DD-r²SCANH predicts that ordered Ga0.5Al0.5Te0.5S0.5 (P3m1, trigonal) (-1.6% (0001) biaxial strain) has a calculated smallest direct gap of 1.952 eV. EAM (force field) predicts that CoNi3 (R-3m, rhombohedral) has an elastic constant C44 of 32.30 GPa, a Poisson's ratio (Hill average) of 0.418, a longitudinal speed of sound in a polycrystal of 5.056 km/s, a transverse speed of sound in a polycrystal of 1.898 km/s and an elastic Debye temperature of 287.7 K. PET-OMat-S (machine-learned potential) gives TaPdS2 (R-3m) a lowest optical phonon at the zone centre (negative if imaginary) of 64.79 cm⁻¹. r²SCAN predicts that Zr4GeC2As (P-6m2) has a volume of 16.5 Å³ per atom. GGA-PBEsol predicts that SnZr5 (Cmmm, orthorhombic) has a bulk modulus of 104 GPa. HSE gives CaGe2Si2 (P6_3/mmc, hexagonal) a calculated band gap of 0.00 eV. r²SCAN predicts that FeAl (Imma) has a lattice constant a of 3.134 Å, a lattice constant b of 4.011 Å, a lattice constant c of 8.094 Å, a density of 5.406 g/cm³, a mean distance to the nearest neighbour of 2.475 Å and a shortest distance from Fe to its first shell of neighbours of 2.397 Å. As measured, FeAl (Pm-3m) has a density of 5.56 g/cm³. B3PW91 gives HfK2MgTe4 (I-42m, tetragonal) a calculated smallest direct gap of 3.020 eV.